Calculated properties

## gallium(III) antimonide (GaSb) in I4/mmm, no. 139
r2SCAN+rVV10 results
bulk modulus: 64 GPa
experiment: GaSb (zincblende, F-43m): bulk modulus 56.9 GPa (elastic constants)

## MgB2C2 in Cmce
r²SCAN results
shear modulus: 112 GPa
Young's modulus: 274 GPa